Compound & Space group & System & Functional & Remark & Result & lab value \\
\hline
SrNiSnPb2 & I4mm & - & DFT-r2SCAN & - & density of states within about 0.4 eV of the Fermi energy 0.387 states/eV per atom; SrNiPb$_{3}$–SrNiSn$_{3}$ mixing energy (I4mm endmembers as reference) 7.407 meV per atom & - \\
cubic barium metastannate & Pm$\bar{3}$m & substitutional Si on the Sn site (SiSn), 12.5% Si doping & r²SCAN0 & - & calculated max. energy gap near E$_{F}$ 3.639 eV; calculated energy gap between occupied and unoccupied states 3.639 eV & undoped BaSnO3 (perovskite, Pm-3m): band gap = 3.1 eV \\
cooperite (platinous sulfide) & - & substitutional In on the Pt site (InPt), sublattice concentration 1/16 & DFT-HSE06 & doubtful: it includes the strain energy of another functional's geometry & ΔE$_{sub}$ 1.0 eV & - \\
PtPd12Sn3 & P4/mmm & neutral Pd vacancy (site 3 of 5), 32-atom cell & DFT-HSE06 & - & calculated energy gap between occupied and unoccupied states 0.000 eV & - \\
Rb2TiF5 & Immm & (100) surface, 10.0 Å film & DFT-PBEsol & - & magnetic moment per atom 0.1 μB per atom & - \\
Hf$_{4}$RhPd (100) surface & Cmmm & t$_{film}$ = 9.2 Å & r²SCAN+SOC & - & calculated band gap 0.0 eV & - \\
YRh$_{3}$P & I4mm & - & DFT-PBEsol & - & V/N 16 Å³/atom & - \\
LaRu$_{2}$B$_{2}$ (010) surface & Fddd & t$_{film}$ = 9.1 Å & DFT-r2SCAN & - & surface energy per unit area 2.0 J/m^2 & - \\
TaCrB$_{4}$ & P6/mmm & - & DFT-r2SCAN & - & density of states within about 0.4 eV of the Fermi energy 0.237 states/eV per atom; spin polarization around the Fermi energy 30.35 %; highest spin moment of any atom 2.530 μ_B & - \\
In$_{6}$AsSb$_{5}$ & P4mm & substitutional Pb on the In site (PbIn) (next to 2 In and 8 Sb), sublattice concentration 1/12 & r²SCAN+rVV10 & - & ΔE$_{sub}$ 0.1 eV & - \\
RuPd$_{3}$Si$_{4}$ & Pm & - & optPBE-vdW & - & ΔH$_{f}$ -0.5 eV per atom & - \\
Ge5Te6 & C2/m & - & DFT (LDA) & - & density of states within about 0.4 eV of the Fermi energy 0.525 states/eV per atom & - \\